At the SevenNet-0 (machine-learned potential) level, W8CoPtSi2 in P422 shows an enthalpy of formation of -0.13 eV atom⁻¹. According to r2SCAN, ZrTaC2 in R-3m (remark: doubtful: it includes the strain energy of another functional's geometry) has an enthalpy of formation of -0.96 eV atom⁻¹. According to MACE-MPA-0 (machine-learned potential), Li4Hf2SiGeO10 in P-4m2 has an enthalpy of formation of -2.78 eV atom⁻¹. According to PBE+U, CaGd2Au7Si4 in Pnnm has an enthalpy of formation of -0.56 eV atom⁻¹. According to rev-vdW-DF2, Cr2BiBr2I in Pmm2 has an enthalpy of formation of -0.36 eV atom⁻¹. According to PET-OMat-S (machine-learned potential), ScGaN2 in P-3m1 has an enthalpy of formation of -0.98 eV atom⁻¹. According to RPBE, ZnSnN2 in P3m1 (remark: doubtful: it includes the strain energy of another functional's geometry) has an enthalpy of formation of 0.29 eV atom⁻¹. According to rSCAN, Pb2InVO6 in P4/mmm (remark: doubtful: it includes the strain energy of another functional's geometry) has an enthalpy of formation of -1.75 eV atom⁻¹. At the PET-MAD-S 1.6 (machine-learned potential) level, Sr3Zr3In2N2 in P-4m2 shows an enthalpy of formation of -0.67 eV atom⁻¹. At the PET-OMat-S (machine-learned potential) level, Au4In7Bi in Amm2 shows an enthalpy of formation of -0.22 eV atom⁻¹. At the PBE level, InGaAlAs3 in Cm (remark: doubtful: it includes the strain energy of another functional's geometry) shows an enthalpy of formation of -0.34 eV atom⁻¹. At the PET-OMat-S (machine-learned potential) level, half-Heusler TiNiSi shows an enthalpy of formation of -0.75 eV atom⁻¹.